Calculated properties

IGZO (P2/m), F_i-F_i complex, Ga and Zn ordered in rows, charge -1, spin 1/2, about Cs symmetry, nucleus: F with 1 Ga at 1.89 Å and 1 Zn at 1.99 Å, part of the defect, 2.61 Å from the atom with the most spin, mean of 2 alike by hybrid DFT (HSE06) (remark: this charge is never the stable one; in a test radical the isotropic part was over 25% off the all-electron value) → smallest-magnitude principal value of the ¹⁹F hyperfine tensor 6.92 MHz, ¹⁹F principal hyperfine coupling constant (intermediate in magnitude) -17.7 MHz, ¹⁹F hyperfine A-tensor eigenvalue with the largest absolute value -18.3 MHz, core contribution to the ¹⁹F Fermi-contact hyperfine coupling -2.87 MHz
α-alumina, V_Al-F_O complex, charge -1, spin 1/2, about C1 symmetry, nucleus: F with 3 Al at 1.84 to 2.05 Å, part of the defect, 3.1 Å from the atom with the most spin by hybrid DFT (HSE06) (remark: in a test radical the isotropic part was over 25% off the all-electron value) → smallest-magnitude principal value of the ¹⁹F hyperfine tensor -4.74 MHz, ¹⁹F principal hyperfine coupling constant (intermediate in magnitude) -4.89 MHz, ¹⁹F hyperfine A-tensor eigenvalue with the largest absolute value 5.76 MHz, core contribution to the ¹⁹F Fermi-contact hyperfine coupling -0.95 MHz